{"formula": "Rb2O", "sg": "P-6", "xc": "r²SCAN", "energy of formation [eV/atom]": -1.03, "measured": "Rb2O (cubic, Fm-3m): formation enthalpy = -337 kJ/mol (298 K)"}
{"formula": "CsFeVO4", "sg": "C2", "xc": "r2SCAN+U", "energy of formation [eV/atom]": -2.16}
{"formula": "Ta₃Fr₂O₅Cl₇", "sg": "Amm2, no. 38", "case": "NSP calculation", "xc": "rev-vdW-DF2", "energy of formation [eV/atom]": -2.25}
{"formula": "NiKO₂", "sg": "P3₁21, no. 152", "xc": "r2SCAN+U", "energy of formation [eV/atom]": -1.14}
{"formula": "CsAu2N", "sg": "Fd-3m", "xc": "r2SCAN+rVV10", "energy of formation [eV/atom]": -0.03}
{"formula": "thallium gallium telluride (TlGaTe₂)", "sg": "Pnma, no. 62", "xc": "r²SCAN", "energy of formation [eV/atom]": -0.41}
{"formula": "SiNH₆I", "sg": "Pmn2₁, no. 31", "xc": "PBE+D3", "energy of formation [eV/atom]": -0.29}
{"formula": "Sn₂LiCs", "sg": "Fd3̄m, no. 227", "xc": "r²SCAN", "energy of formation [eV/atom]": -0.37}
{"formula": "dirhodium phosphide (Rh₂P)", "sg": "Fm3̄m, no. 225", "xc": "r²SCAN", "energy of formation [eV/atom]": -0.84}
{"formula": "KC₉", "sg": "C2/m, no. 12", "xc": "r2SCAN+rVV10", "energy of formation [eV/atom]": -0.03}
{"formula": "PdNiMn₂", "sg": "P4/mmm, no. 123", "xc": "GGA-PBE", "energy of formation [eV/atom]": -0.18}
{"formula": "GaCaGe", "sg": "P6₃/mmc, no. 194", "xc": "GGA-PBEsol", "energy of formation [eV/atom]": -0.57}
{"formula": "Pt₂Ni₃Y", "sg": "P6/mmm, no. 191", "xc": "r²SCAN", "energy of formation [eV/atom]": -0.55}
{"formula": "CrCs₂I₄", "sg": "P4/mmm, no. 123", "xc": "r²SCAN", "energy of formation [eV/atom]": -1.27}
{"formula": "AuHoGe", "sg": "P6₃mc, no. 186", "xc": "GGA-PBE", "energy of formation [eV/atom]": -0.83}
{"formula": "BeCoSe₂O₆", "sg": "C2, no. 5", "xc": "r2SCAN+U", "energy of formation [eV/atom]": -1.35}